First-principles data

Formula, System, Functional, Remark, Activation barrier from reactants adsorbed at infinite separation [eV]
reaction Rh(acac)(CO)2* + O* → Rh(CH3C(O)CHC(CH2)O)(CO)2* + OH* on Rh(211) precovered with 7.9 O per nm², "1.78 nm² cell, acac: acetylacetonate", r2SCAN+rVV10//rev-vdW-DF2, "the same calculation in rev-vdW-DF2 missed its lab check on clean surfaces' barriers; the surface itself rearranges; the layer rearranges into a higher form than its reference, and a lower one may exist; the barrier may be too high, as the path starts above the reactants' lowest state; the slab's lower magnetic state isn't used", 1.06
CHCCHCCH* + O* → CHCCHCC* + OH* step on the (100) surface of Ir, -, r2SCAN+rVV10//rev-vdW-DF2, the same calculation in rev-vdW-DF2 missed its lab check, 0.96
reaction Mo(acac)3* + O* → Mo(acac)2* + CH3C(O)2CHC(CH3)O* on Mo(110) precovered with 6.8 O per nm², "1.75 nm² cell, acac: acetylacetonate", RPBE//rev-vdW-DF2, "a lower path, on which other bonds change too, may exist", 1.51
"surface reaction of adsorbed MoI4 with adsorbed Si, giving adsorbed MoI3 and SiI, on the mixed Mo/Si-terminated (110) face of tetragonal MoSi2", -, RPBE//rev-vdW-DF2, -, 1.00